Ni₂CoGe (P4/mmm, tetragonal) by DFT-r2SCAN → unscreened plasma energy of free electrons 3.15 eV, lowest plasmon 18.39 eV, plasmonic quality −ε1/ε2 at 633 nm 0.31, sunlight absorbed by an opaque piece 36 %, daylight through a 10 nm film 17 %, mean interband ε2 from 800 to 2500 nm 46
Y₂PdGa₂ (P4/mbm, tetragonal) by DFT-r2SCAN → unscreened plasma energy of free electrons 3.28 eV, least unscreened plasma energy over polarisations 2.67 eV, lowest plasmon 13.43 eV, plasmonic quality −ε1/ε2 at 633 nm 0.12, sunlight absorbed by an opaque piece 45 %, daylight through a 10 nm film 30 %
Hf₂MoGa₅ (I4/mmm, tetragonal) by DFT-r2SCAN → unscreened plasma energy of free electrons 5.07 eV, least unscreened plasma energy over polarisations 4.21 eV, lowest plasmon 16.49 eV, plasmonic quality −ε1/ε2 at 633 nm 0.10, sunlight absorbed by an opaque piece 38 %, daylight through a 10 nm film 21 %
MgAgGa (P-6m2, hexagonal) by DFT-r2SCAN → unscreened plasma energy of free electrons 7.23 eV, least unscreened plasma energy over polarisations 6.71 eV, lowest plasmon 10.76 eV, plasmonic quality −ε1/ε2 at 633 nm 0.19, sunlight absorbed by an opaque piece 26 %, daylight through a 10 nm film 13 %